Calculated properties

RuLu₃O₇ (Amm2) | r2SCAN | rms displacement at 298 K (Lu, a) 0.063 Å | rms displacement at 298 K (Lu, b) 0.067 Å | rms displacement at 298 K (Lu, c) 0.077 Å | rms displacement at 298 K (Ru, a) 0.049 Å | rms displacement at 298 K (Ru, b) 0.052 Å | rms displacement at 298 K (Ru, c) 0.065 Å
In₂Mg₃F₈ (C2/m), valence-band holes | r2SCAN with spin–orbit coupling | Seebeck coefficient at 600 K (doping 1e+18 per cm³) 667 μV/K | Seebeck coefficient at 600 K (doping 1e+19 per cm³) 469 μV/K | Seebeck coefficient at 600 K (doping 1e+20 per cm³) 273 μV/K | Seebeck coefficient at 600 K (doping 1e+21 per cm³) 94 μV/K
Ba3V2S8 (R-3m), holes | HSE06 with spin–orbit coupling | highest power factor over relaxation time (300 K) 13 ×10¹⁰ W/(m K² s) | highest power factor over relaxation time (600 K) 34 ×10¹⁰ W/(m K² s) | highest power factor over relaxation time (900 K) 49 ×10¹⁰ W/(m K² s)
SnTi₂CaO₆ (Amm2) | r2SCAN | spontaneous polarisation 139 μC/cm² | switching barrier upper bound 87.3 meV/atom | polar well depth upper bound 87.3 meV/atom | ideal switching field upper bound 14.1 MV/cm | non-polar reference's energy above the crystal 87.3 meV/atom
Ag3AuS2 (I4132) | r2SCAN | formation energy -0.13 eV per atom
L12 SnNi₃, Sn 3d, reference: white tin, in space group 141 | r2SCAN | binding energy from the Fermi level 484.77 eV | binding energy shift -0.13 eV | initial state part of the shift -0.38 eV | screening part of the shift 0.25 eV
TiMg₄N₄ (P1̄) | r2SCAN | isochoric specific heat at 298 K 0.815 J/(g K)
GaZn₂AgSe₄ (Pm), conduction electrons | HSE06 with spin–orbit coupling | highest power factor over relaxation time (with a coefficient of at least 100 microvolt per K, 900 K) 7.2 ×10¹⁰ W/(m K² s)